Calculated properties

## YMnGe3 in #194
DFT (r2SCAN) results
interband ε2 (0.5 eV): 56
interband ε2 (0.75 eV): 47
interband ε2 (1 eV): 39
interband ε2 (1.25 eV): 33
interband ε2 (1.5 eV): 24
interband ε2 (2 eV): 25

## Nb4AlGeC2 in #187
DFT (r2SCAN) results
interband ε2 (3 eV): 18
interband ε2 (5 eV): 12

## PdCu4Sb in #216
DFT (r2SCAN) results
interband ε2 (3 eV): 11
interband ε2 (5 eV): 7.7

## MnNi2PdN in #123
DFT (r2SCAN) results
interband ε2 (0.5 eV): 38
interband ε2 (0.75 eV): 28
interband ε2 (1 eV): 24
interband ε2 (1.25 eV): 19
interband ε2 (1.5 eV): 21
interband ε2 (2 eV): 15

## Ba2CuZn2 in #12
DFT (r2SCAN) results
interband ε2 (0.5 eV): 79
interband ε2 (0.75 eV): 53
interband ε2 (1 eV): 39
interband ε2 (1.25 eV): 27
interband ε2 (1.5 eV): 19
interband ε2 (2 eV): 8.9

## Y2NiAl6Si4 in #166
DFT (r2SCAN) results
interband ε2 (3 eV): 17
interband ε2 (5 eV): 11

## SrCa2Pd8Pt in #166
DFT (r2SCAN) results
interband ε2 (0.5 eV): 62
interband ε2 (0.75 eV): 48
interband ε2 (1 eV): 52
interband ε2 (1.25 eV): 35
interband ε2 (1.5 eV): 23
interband ε2 (2 eV): 20

## Sc6Ga2CN in #225
DFT (r2SCAN) results
interband ε2 (3 eV): 17
interband ε2 (5 eV): 8.6

## ordered PdIn0.5Ga2.5 in #71
DFT (r2SCAN) results
interband ε2 (0.5 eV): 91
interband ε2 (0.75 eV): 63
interband ε2 (1 eV): 49
interband ε2 (1.25 eV): 41
interband ε2 (1.5 eV): 32
interband ε2 (2 eV): 22

## LaPtAl11 in #12
DFT (r2SCAN) results
interband ε2 (0.5 eV): 166
interband ε2 (0.75 eV): 108
interband ε2 (1 eV): 77
interband ε2 (1.25 eV): 62
interband ε2 (1.5 eV): 47
interband ε2 (2 eV): 28

## ZrCu2Ga3 in Cmmm
DFT (r2SCAN) results
interband ε2 (3 eV): 19
interband ε2 (5 eV): 10

## La5Ru2In in #140
DFT (r2SCAN) results
interband ε2 (3 eV): 14
interband ε2 (5 eV): 5.3

## LaPt4Sn2 in #140
DFT (r2SCAN) results
interband ε2 (3 eV): 15
interband ε2 (5 eV): 10

## Ba2Zn5Ga3 in #115
DFT (r2SCAN) results
interband ε2 (0.5 eV): 85
interband ε2 (0.75 eV): 43
interband ε2 (1 eV): 28
interband ε2 (1.25 eV): 20
interband ε2 (1.5 eV): 21
interband ε2 (2 eV): 22

## nickel(II) sulfide (NiS) in #136
DFT (r2SCAN) results
interband ε2 (0.5 eV): 29
interband ε2 (0.75 eV): 35
interband ε2 (1 eV): 32
interband ε2 (1.25 eV): 34
interband ε2 (1.5 eV): 27
interband ε2 (2 eV): 12

## Rh4PtGa in #65
DFT (r2SCAN) results
interband ε2 (0.5 eV): 124
interband ε2 (0.75 eV): 107
interband ε2 (1 eV): 74
interband ε2 (1.25 eV): 65
interband ε2 (1.5 eV): 52
interband ε2 (2 eV): 28

## Hf2Au6Zn in #12
DFT (r2SCAN) results
interband ε2 (0.5 eV): 49
interband ε2 (0.75 eV): 36
interband ε2 (1 eV): 28
interband ε2 (1.25 eV): 24
interband ε2 (1.5 eV): 22
interband ε2 (2 eV): 17

## La4GaPS2 in #10
r2SCAN+rVV10 results
interband ε2 (0.5 eV): 30
interband ε2 (0.75 eV): 29
interband ε2 (1 eV): 23
interband ε2 (1.25 eV): 15
interband ε2 (1.5 eV): 11
interband ε2 (2 eV): 5.7

## LaPd4Au2 in #139
DFT (r2SCAN) results
interband ε2 (3 eV): 15
interband ε2 (5 eV): 6.6

## ordered Ga0.6Al0.4 in #43
DFT (r2SCAN) results
interband ε2 (3 eV): 7.4
interband ε2 (5 eV): 1.5

## Ba2Ni4CuSi4 in #12
DFT (r2SCAN) results
interband ε2 (0.5 eV): 53
interband ε2 (0.75 eV): 31
interband ε2 (1 eV): 22
interband ε2 (1.25 eV): 16
interband ε2 (1.5 eV): 15
interband ε2 (2 eV): 12

## LaNiRhSnP in #129
DFT (r2SCAN) results
interband ε2 (0.5 eV): 48
interband ε2 (0.75 eV): 29
interband ε2 (1 eV): 19
interband ε2 (1.25 eV): 15
interband ε2 (1.5 eV): 15
interband ε2 (2 eV): 12

## MoCo3Al2 in #123
DFT (r2SCAN) results
interband ε2 (3 eV): 18
interband ε2 (5 eV): 11

## Zr4ZnAlN2 in #187
DFT (r2SCAN) results
interband ε2 (0.5 eV): 48
interband ε2 (0.75 eV): 34
interband ε2 (1 eV): 39
interband ε2 (1.25 eV): 38
interband ε2 (1.5 eV): 25
interband ε2 (2 eV): 17